Calculated properties

[r2SCAN+rVV10//rev-vdW-DF2] CH3CH2OH* dissociation to CH3CH2O* and H* on the Ir(111) surface at a Cp precoverage of 1.9 nm⁻², slab area 1.61 × 10⁻¹⁴ cm² per cell (remark: not checked against measurements; the layer has a lower arrangement that the search missed): reaction energy at infinite separation of the adsorbed species = -0.04 eV
[r2SCAN ΔSCF on r2SCAN+rVV10 geometries] Ru(0001), with a full layer of H in fcc hollows, surface Ru atom (bonded to 4 H and 9 Ru, and to Si of the adsorbate; 0.3 Å above the adsorbate-free surface's top heavy atom; one of 2 alike) beside intact adsorbed SiH2(NHtBu)2, coverage 0.63 per nm² (remark: its lab check passed, but had no case like this; at best metastable, as a reacted form is lower): Ru 3d5/2 binding energy (referenced to the Fermi level, calibrated to one measured line) = 279.96 eV, Ru 3d5/2 binding energy shift relative to the substrate peak = -0.04 eV, Ru 3d5/2 CLS in the initial-state approximation, relative to the substrate peak = -0.17 eV, final-state (screening) contribution to the Ru 3d5/2 binding energy shift from the substrate line = 0.13 eV
[r2SCAN on HSE06 geometries] monoclinic ZrO2 (space group P21/c), Ge on Zr's site next to interstitial O, charge +1, spin 1/2, about C1 symmetry, nucleus: O with 1 O at 1.32 Å and 2 Zr at 2.21 to 2.84 Å, part of the defect and with the most spin: Voronoi atomic spin population ρ = 0.430 electrons
[HSE06] wurtzite aluminium nitride, Y-Zn pair (Y(Al)–Zn(Al)), charge 0, spin 1/2, about Cs symmetry, nucleus: N with 4 Al at 1.89 to 1.90 Å, 2.99 Å from the atom with the most spin, mean of 2 alike: principal component of A(¹⁴N) with the smallest absolute value = 0.28 MHz, intermediate-magnitude principal value of the ¹⁴N hyperfine tensor = 0.30 MHz, A(¹⁴N) principal value (largest in magnitude) = 3.97 MHz, core polarisation term of the ¹⁴N isotropic HFCC = -1.09 MHz